r2SCAN + harmonic transition-state theory gives an O vacancy near the SiO2/4H-SiC(11-20) interface (1.2 Å into the amorphous SiO2 from interface 1, total charge 0, reaction: Si-Si + H2 → Si-H + H-Si) (remark: one path at one site in one model; only H's modes are counted; no tunnelling; not checked against measurements) a H/D KIE for the forward step at 125 °C of 1.8, a H/D KIE for the forward step at 400 °C of 1.9, a hydrogen/deuterium rate ratio of the back reaction at 125 °C of 2.8 and a hydrogen/deuterium rate ratio of the back reaction at 400 °C of 2.0.
r2SCAN + harmonic transition-state theory gives an As dangling bond on an As–As pair whose other back-bonds go to two Ga, near the Al2O3/As-terminated GaAs(001) interface (1.2 Å into the GaAs from interface 1, the upper As-terminated (001) face of GaAs against Al2O3, total charge -1, reaction: As-H + H in a bond of the channel → bare As + H2) (remark: one path at one site in one model; the bonds that change differ from those named; only H's modes are counted, with one too many at the saddle; no tunnelling; not checked against measurements) a H/D KIE for the forward step at 125 °C of 1.2, a H/D KIE for the forward step at 400 °C of 1.1, a hydrogen/deuterium rate ratio of the back reaction at 125 °C of 1.8 and a hydrogen/deuterium rate ratio of the back reaction at 400 °C of 1.5.
r2SCAN + harmonic transition-state theory gives an O vacancy near the interface of Al-doped HfO2/SiO2 on Si(001) (0.8 Å into the amorphous SiO2 from interface 2, the first interface of SiO2 with HfO2, total charge 0, reaction: Si-Si + H2 → Si-H + H-Si) (remark: one path at one site in one model; may include a change elsewhere in the stack; only H's modes are counted; no tunnelling; not checked against measurements) a H/D KIE for the forward step at 125 °C of 2.0, a H/D KIE for the forward step at 400 °C of 2.0, a hydrogen/deuterium rate ratio of the back reaction at 125 °C of 2.9 and a hydrogen/deuterium rate ratio of the back reaction at 400 °C of 2.0.
r2SCAN + harmonic transition-state theory predicts that a Ga dangling bond (backed by three As) near the interface of Al2O3 on In0.5Ga0.5As(110) (1.2 Å into the In0.5Ga0.5As from interface 1, the upper (110) face of In0.5Ga0.5As against Al2O3, total charge 0, reaction: Ga• + H2O → Ga-OH + H) (remark: one path at one site in one model; the released atom ends up bonded, not free; a carrier stays in the bands, so the reacting atoms have another charge; only H's modes are counted; no tunnelling; not checked against measurements) has a H/D KIE for the forward step at 125 °C of 4.6, a H/D KIE for the forward step at 400 °C of 2.5, a hydrogen/deuterium rate ratio of the back reaction at 125 °C of 2.2 and a hydrogen/deuterium rate ratio of the back reaction at 400 °C of 1.8.
r2SCAN + harmonic transition-state theory predicts that a regular Si-O bond near the interface of SiO2 on GaN(1-100) (1.3 Å into the amorphous SiO2 from interface 1, total charge 0, reaction: among the atoms of Si-O + a free H atom, a step that forms O-H) (remark: one path at one site in one model; a more direct path may be much lower; only H's modes are counted; no tunnelling; not checked against measurements) has a H/D KIE for the forward step at 125 °C of 1.3 and a H/D KIE for the forward step at 400 °C of 1.4.
r2SCAN + harmonic transition-state theory gives a vacant O site near the interface of (001)-oriented monoclinic HfO2 on amorphous SiO2 (6.0 Å into the amorphous SiO2 from interface 1, total charge 0, reaction: Si-Si + HF → Si-F + H-Si) (remark: one path at one site in one model; only H's modes are counted; no tunnelling; not checked against measurements) a H/D KIE for the forward step at 125 °C of 3.6, a H/D KIE for the forward step at 400 °C of 2.3, a hydrogen/deuterium rate ratio of the back reaction at 125 °C of 2.3 and a hydrogen/deuterium rate ratio of the back reaction at 400 °C of 1.8.
r2SCAN + harmonic transition-state theory predicts that a Si3≡Si• dangling bond near the SiO2/Si(001) interface, model 3 (0.8 Å into the Si from interface 2, total charge 0, reaction: Si• + HF → Si-F + H) (remark: one path at one site in one model; the released atom ends up bonded, not free; only H's modes are counted; no tunnelling; not checked against measurements) has a H/D KIE for the forward step at 125 °C of 4.9 and a H/D KIE for the forward step at 400 °C of 2.7.
r2SCAN + harmonic transition-state theory gives an ordinary bond between two Ge atoms near the GeO2/Ge(001) boundary in model 2 (0.0 Å into the Ge from interface 1, total charge +1, reaction: Ge-H-Ge → Ge-Ge + H on a nearby anion) (remark: one path at one site in one model; only H's modes are counted; no tunnelling; not checked against measurements) a H/D KIE for the forward step at 125 °C of 1.9 and a H/D KIE for the forward step at 400 °C of 1.6.